Calculated properties

trigonal InGaSe2 (No. 156), Fe_{Ga} center (site 1 of 2), 1 of 8 replaced / r²SCAN+D3(BJ) / lattice parameter along the a axis: 3.895 Å / length of lattice vector c: 16.33 Å / average bond length at the dopant site (4 nearest neighbors): 2.490 Å / volume change per atom: -0.307 %
hexagonal antiperovskite Ba3NSb (P63/mmc) / DFT (PBE) / lattice parameter along the a axis: 7.624 Å / length of lattice vector c: 6.698 Å / mass per unit volume: 5.396 g/cc / mean nearest-neighbour distance: 2.910 Å / closest atom–atom distance: 2.684 Å [experiment: a = 7.534, c = 6.643 Å (2H, BaNiO3 type)]
rhombohedral Ag2HN (No. 160) / DFT (PBE) / lattice parameter along the a axis: 4.103 Å / length of lattice vector c: 11.36 Å / mass per unit volume: 6.941 g/cc / mean nearest-neighbour distance: 1.660 Å / average Ag nearest-neighbor distance: 2.282 Å
Mo3ReS8 (Pmm2), Cl substituting for S (site 1 of 4), 12.5% Cl / PBE+D3(BJ) / lattice parameter along the a axis: 3.134 Å / unit cell dimension b: 12.20 Å / length of lattice vector c: 5.420 Å / average bond length at the dopant site (3 nearest neighbors): 2.534 Å / volume change per atom: 0.836 %
CaH4CdO4, 2D sheet / DFT (PBE) / lattice parameter along the a axis: 3.605 Å / unit cell dimension b: 6.194 Å / thickness between the outermost atoms: 4.188 Å
monoclinic PtNiGe2 (No. 11) / DFT (PBEsol) / lattice parameter along the a axis: 5.446 Å / unit cell dimension b: 3.597 Å / length of lattice vector c: 6.003 Å / mass per unit volume: 11.27 g/cc / mean nearest-neighbour distance: 2.390 Å / angle between the a and c axes of the conventional cell: 90.11 deg
monoclinic Ge3Si7 (No. 8), As_{Si} center (site 6 of 7), 1 of 21 replaced / DFT-LDA / lattice parameter along the a axis: 12.79 Å / unit cell dimension b: 3.879 Å / length of lattice vector c: 9.426 Å / average bond length at the dopant site (4 nearest neighbors): 2.416 Å / volume change per atom: 0.083 %
Nb2InC MAX phase (P63/mmc), Cd substituting for In, 12.5% Cd / r2SCAN meta-GGA / lattice parameter along the a axis: 3.185 Å / length of lattice vector c: 14.43 Å / average bond length at the dopant site (12 nearest neighbors): 3.117 Å / volume change per atom: 0.054 %
trigonal Hf2S2SeTe (No. 156) / r²SCAN+D3(BJ) / lattice parameter along the a axis: 3.737 Å / length of lattice vector c: 12.44 Å
orthorhombic K2AgAs (No. 63), Sn_{As} center, x_Sn = 25% / r2SCAN meta-GGA / lattice parameter along the a axis: 10.07 Å / unit cell dimension b: 8.041 Å / length of lattice vector c: 6.172 Å / average bond length at the dopant site (2 nearest neighbors): 2.698 Å / volume change per atom: 5.004 %
rhombohedral InAlAsSb (No. 160), Sn_{In} center, 1 of 7 replaced / DFT (PBE) / lattice parameter along the a axis: 4.412 Å / length of lattice vector c: 21.46 Å / average bond length at the dopant site (4 nearest neighbors): 2.791 Å / volume change per atom: 0.992 %
rhombohedral hafnium chloronitride (No. 166), O_{Cl} center, (0001) biaxial strain ε_∥ = +1.6% (ordered-cell indexing), 25% O / PBE+D3(BJ) / lattice parameter along the a axis: 3.631 Å / length of lattice vector c: 25.79 Å / average bond length at the dopant site (6 nearest neighbors): 2.428 Å / volume change per atom: -5.690 %